DFT results

TiNiAl5 (space group P4/mmm) | r2SCAN meta-GGA | calculated VBM–CBM gap: 0.00 eV
Pt2Ge (space group I4/mmm) | r2SCAN meta-GGA | volume: 16.6 Å³ per atom
KZrSe2F (space group P21/m) | r²SCAN+rVV10 | magnetization M: 0.00 μ_B/atom
Pt3Ge-covered Ru(0001) subjected to −2% strain at T = 150 °C | RPBE | minimum energy change for swapping with a second-layer atom: 1.15 eV
(0001)-oriented Ru5Ir3B4 surface (space group P-6m2) | RPBE | RPBE molecular adsorption energy of N2: -0.34 eV
(101)-oriented LaPdSb2 surface (space group P4/nmm) | learned potential, on a structure that it relaxed and DFT didn't | carbon adatom adsorption energy E_ad predicted by an ML potential on its own relaxed structure: 3.21 eV | adsorption energy E_ads of CH3 (structure optimized and energy computed with a machine-learning interatomic potential): 0.67 eV | carbon adsorption energy minus CH3 adsorption energy, relaxed and evaluated with a machine-learning interatomic potential: 2.54 eV
Mn4Ni5Sb4 (space group P-4m2) | r2SCAN meta-GGA | ρ: 7.96 g/cc | decomposition energy (negative if stable): 41 meV atom⁻¹ | cohesive energy E_c: 3.88 eV per atom | DOS at E_F: 0.41 per eV per atom
TiNbC2 (space group P4/mmm) | r2SCAN meta-GGA | magnetization M: 0.00 μ_B/atom
RaUO4 (space group P-1) | r²SCAN+rVV10 | magnetization M: 0.00 μ_B/atom
Ca3PBrCl2 (space group P4/mmm) | r2SCAN meta-GGA | ρ: 2.64 g/cc
(001)-oriented Ca2La7In3N3 surface (space group Cmmm) | DFT (PBE) | specific surface energy: 0.78 J/m2
SrAl2S4 (space group I422) | r2SCAN meta-GGA | volume: 23.6 Å³ per atom
Y2CdSe4 (space group P2/c) | r²SCAN+rVV10 | volume: 28.0 Å³ per atom
NiTaNbSe6 (space group R3m) | r²SCAN+rVV10 | volume: 21.2 Å³ per atom
Si: silicon with 3 O and 1 H added, in charge state +1, structure c5ba0c | PBEsol | E − E_initial: 0.08 eV
La2In (space group P63/mmc), (10-12) surface | r²SCAN+rVV10 | specific surface energy: 0.94 J/m2